Simulation summary

CaP2 in P2_1/c, #14 was studied in DFT-r2SCAN, where its electron density of states mass equals 1.5 m_e, its effective density of conduction states at 300 K equals 4.6e+19 per cm³, its distance to the next conduction band equals 0.00 eV, its hole mass equals 0.74 m_e, its hole density of states mass equals 0.96 m_e and its effective density of valence states at 300 K equals 2.3e+19 per cm³.
NaNiIrF6 in P-31c, #163 was studied in r2SCAN+U, where its electron effective mass equals 3.70 m_e.
Ba11In6O3 in I4/mcm was studied in DFT-r2SCAN, where its nearest neighbours (Ba–O) equals 2.71 Å and its nearest neighbours (In–In) equals 2.87 Å.
Within DFT-r2SCAN, Ag2ZnSiSe4 in I-4 is found to have a shear modulus of 15.9 GPa, a Young's modulus of 43.7 GPa, a Poisson ratio of 0.37, a density of 5.38 g/cm³, a hydrostatic bulk modulus of 57.0 GPa and a universal anisotropy index of 0.51.
La3PdPt2 in R-3c, #167 was studied in DFT-r2SCAN, where its states at the Fermi level equals 0.59 per eV per atom.
Within DFT-HSE06, LiV4OF11 in P1, #1 is found to have a computed band gap of 2.0 eV.
Within DFT-r2SCAN, Cu6Zn5Si in Cmmm is found to have an absorption of a small sphere in water (400 to 700 nm) of 17 μm²/μm³ and an absorption of a small sphere in water (700 to 1350 nm) of 3.4 μm²/μm³.
KCdSb in Pnma, #62 was studied in r2SCAN+rVV10, where its electrons per atom (filled shells, K 3p) equals 6.0, its band centre from the valence band top (filled shells, K 3p) equals -14.75 eV, its electrons per atom (filled shells, Cd 4d) equals 10, its band centre from the valence band top (filled shells, Cd 4d) equals -8.94 eV, its electrons per atom (filled shells, Sb 5s) equals 1.8 and its band centre from the valence band top (filled shells, Sb 5s) equals -8.94 eV.